transition-state theory on ωB97M-V//r2SCAN+rVV10 predicts that the reaction O-[C3H9Si]* + MoCp2H2 → O-MoH(C5H5)2* + [C3H9Si]H (MoCp2H2 = bis(cyclopentadienyl)dihydridomolybdenum) at a full inhibitor layer of (dimethylamino)trimethylsilane (bound by SiMe3(NMe2) + H* → SiC3H9* + C2H7N; 2.7 per nm²) on amorphous Al2O3 with 7.2 OH per nm² (1.11 nm² cell, gas at 10 Pa) (remark: not checked against measurements; one patch of a glass that a learned potential made; the slab has a lower form; with estimated vibrations) has a log10 k in s⁻¹ for the product desorption step at 250 °C of 12.7. ωB97M-V//ωB97X-D3(BJ) gives gaseous OsO3F2 (name: difluorotrioxoosmium) (remark: not checked against measurements; the double hybrid and the other functionals disagree) an adiabatic ionization potential of 12.21 eV and a vertical photodetachment energy of the anion of 4.56 eV. r2SCAN gives layered hexagonal (held flat) ZnO with Mg on 33.3% of the cation sites (clamped to the wurtzite phase's (0001) plane at +1% biaxial strain, one quasi-random Zn32Mg16O48 cell) (remark: not checked against measurements) a lattice parameter a of 3.279 Å and a lattice constant c of 4.640 Å. rev-vdW-DF2 predicts that dissociation of adsorbed TaI5 into TaI4* and I* on Si-terminated TaSi2(10-12) (remark: this method missed its lab check; the saddle has no imaginary mode on a rigid slab; the saddle is mainly another motion than the bond's breaking; further bonds break past the saddle) has an activation energy from the adsorbed reactant of 0.16 eV and an apparent activation barrier, referenced to the gas-phase reactant of -2.68 eV. r2SCAN predicts that the non-symmetric 80° grain boundary on (1 0 1)_1/(1 -1 0)_2 in NiSi of the MnP type has a largest interstitial site radius, center to nearest nucleus of 2.20 Å. rev-vdW-DF2 gives the reaction Ir(EtCp)(chd)* → Ir(EtCp)* + chd* on Ir(211) precovered with 1.6 (EtCp) per nm² (1.82 nm² cell, chd: 1,3-cyclohexadiene) (remark: this method missed its lab check on clean surfaces' barriers; it binds differently on the clean surface; the clean surface's value is doubtful) a transition-state destabilisation relative to the clean surface, both energies referenced to the gas (positive = less stable) of 1.91 eV. r2SCAN+rVV10 gives B3-type AlN with cation-site occupancies of 12.5% Zn and 12.5% Hf (cell and ions relaxed to zero stress, single Al36Zn6Hf6N48 SQS cell) a volume per cation of 22.21 Å3. PBEsol on rescaled r2SCAN geometries predicts that a self-supporting film (orientation (111), thickness 1.15 nm) of Al in Fm-3m (5-atomic-layer slab, ordered F adsorption on the top side at a coverage of 7.3 × 10¹⁴ atoms/cm², conduction along [1-21] at 300 K) (remark: not checked against measurements) has a G_ball/W of 17.1 G₀/nm, a Sharvin conductance per unit cross section G_Sh/A of 1.14 ×10¹⁵ S/m², a (G_bal/A)/(G_bal/A)_bulk of 0.763, a σ/σ_bulk (same constant τ) of 0.559 and a ballistic conductance relative to the clean film along the same crystal direction of 0.809. HSE06 gives the hydrogen–oxygen complex (H_{i}–O_{i}) in InGaZnO4 in P2/m (ordered cation sublattice, most stable configuration taken separately for each charge state) (remark: the pair may not be bound; the supercell may bias an open shell's anisotropy; not checked against measurements) a Fermi level above E_V at which the stable charge state changes between +2 and +1, for a hydrostatic volume change of -1.5% of 0.416 eV, a Fermi level above E_V at which the stable charge state changes between +2 and +1, for a hydrostatic volume change of +1.5% of 0.654 eV, a (+2/+1) charge transition level above the VBM at -2% biaxial strain in the (001) plane of 0.914 eV, an ε(+2/+1) − E_VBM under [100] uniaxial stress at -1% strain of 0.610 eV and an ε(+2/+1) − E_VBM under [100] uniaxial stress at +1% strain of 0.464 eV. PBEsol (partly with r2SCAN force constants) + T-matrix and Boltzmann transport predicts that silicon-site aluminum (AlSi) in β-Si3N4 (1×10²⁰ cm⁻³ of defects in the -1 charge state, neglecting phonon-carrier scattering) (remark: the same calculation in r2SCAN missed its lab check on dopants that give free carriers; the defect's scattering is probably a little low; this method makes the pure crystal's conductivity far too high) has an average phonon-defect scattering rate at 2 THz due to force-constant changes only of 0.16 ns⁻¹, an average phonon-defect scattering rate at 3 THz due to force-constant changes only of 1.6 ns⁻¹, an average phonon-defect scattering rate at 4 THz due to force-constant changes only of 2.5 ns⁻¹, an average phonon-defect scattering rate at 6 THz due to force-constant changes only of 20 ns⁻¹, an average phonon-defect scattering rate at 8 THz due to force-constant changes only of 50 ns⁻¹ and an average phonon-defect scattering rate at 12 THz due to force-constant changes only of 45 ns⁻¹. ωB97M-V//ωB97X-D3(BJ) gives the gas-phase dissociation Si(OMe)3(O2CH)⁺ → Si(OMe)2(O2CH)⁺ + OCH3 (remark: not checked against measurements) a ΔE of dissociation at 0 K of 1.25 eV. r2SCAN gives polar orthorhombic (Pca21) HfO2 with Nd on 6.25% of the cation sites and compensating vacancies on 1.56% of the O sites (stress-free, one quasi-random Hf30Nd2O63 cell) (remark: not checked against measurements) a lattice parameter a of 5.275 Å, a unit-cell parameter b of 5.054 Å and a lattice constant c of 5.098 Å.